{"compound": "ZrVC2 (11-20)", "space_group": "R-3m, No. 166", "system": "9.3 Å thick film", "method": "r²SCAN", "DOS near EF (about ±0.2 eV) [states/eV per atom]": 0.452}
{"compound": "GaAlN2", "space_group": "P3m1", "system": "(11-20) surface, 4.8 Å film", "method": "HSE06@PBE", "electron affinity χ [eV]": 3.59}
{"compound": "CuSn4 (010)", "space_group": "Ccce, No. 68", "system": "6.0 Å thick film", "method": "GGA-PBE", "DOS near EF (about ±0.2 eV) [states/eV per atom]": 0.555}
{"compound": "LiGdSe2", "space_group": "R-3m, No. 166", "method": "GGA-PBEsol", "highest spin magnetic moment among all atomic sites [μB]": 6.773}
{"compound": "Sc3Ga2N5 (001)", "space_group": "C2/m, No. 12", "system": "14.8 Å thick film", "method": "GGA-PBEsol", "ionization potential [eV]": 5.27}
{"compound": "Zr4MoC5", "space_group": "R-3m, No. 166", "system": "Ta on the Zr site (site 1 of 2), on 1 of 12 sublattice sites", "method": "GGA-PBE", "energy of substitution [eV]": 0.45}
{"compound": "BiSbSeTe2", "system": "Si substituting for Sb in a sheet, 1 in 4", "method": "GGA-PBE", "remark": "doubtful: the moment doesn't fit the electron count, so bands are partly filled on this k-mesh", "total spin magnetic moment of the cell [μB]": 0.778, "highest spin magnetic moment among all atomic sites [μB]": 0.113}
{"compound": "SnGe3Te4 (010)", "space_group": "Cm, No. 8", "system": "6.3 Å thick film", "method": "GGA-PBEsol", "avg. NN distance rNN [Å]": 2.711, "z_max − z_min of the slab's atomic positions [Å]": 4.293, "minimum nearest-neighbour distance [Å]": 2.563}
{"compound": "NbWS4", "space_group": "P-6m2, No. 187", "system": "neutral W-on-Nb antisite, simulation box of 24 atoms", "method": "PBE+D3(BJ)", "mean outward NN displacement Δr around the defect [Å]": -0.035, "largest displacement magnitude among host-lattice atoms [Å]": 0.051}
{"compound": "In4Te2SeS", "space_group": "Cm, No. 8", "system": "nanosheet, 1-layer slab", "method": "rev-vdW-DF2", "CBM effective mass [m0]": 0.19}
{"compound": "Co2CuAg", "space_group": "Pmm2", "method": "optB86b-vdW", "remark": "doubtful: it includes the strain energy of another functional's geometry", "mixing enthalpy with respect to P-6m2 CoAg and P-6m2 CoCu [meV atom⁻¹]": 29.45}
{"compound": "fcc Cu (311)", "system": "9.7 Å thick film", "method": "GGA-PBEsol", "γ_surf [J m-2]": 1.94, "experiment": "Cu (Fm-3m): mean surface energy 1.67 J/m² (near melting point)"}
{"compound": "Ta3MoCo2 (110)", "space_group": "Fmm2, No. 42", "system": "4.2 Å thick film", "method": "EAM (force field)", "γ_surf [J m-2]": 2.13}
{"compound": "romarchite (SnO)", "method": "LDA+SOC", "DOS near EF (about ±0.4 eV) [states/eV per atom]": 0.034}
{"compound": "FeNiO2", "space_group": "P4/mmm", "method": "GGA-PBE", "remark": "doubtful", "DOS near EF (about ±0.4 eV) [states/eV per atom]": 0.902, "DOS spin polarization near EF [%]": -76.39}
{"compound": "GeSn2N4", "space_group": "Pm, No. 6", "method": "SevenNet-l3i5+D3(BJ) (machine-learned potential)", "atomic volume [Å3/atom]": 15.1}